compound & space group & functional & ωp [eV] & Fermi-surface rms average of vF [×10⁵ m/s] & bulk resistivity × electron mean free path [×10⁻¹⁶ Ω m²] \\
\hline
Nb3Cr3C & Fd-3m & r2SCAN meta-GGA & 1.11 & 2.11 & 94.6 \\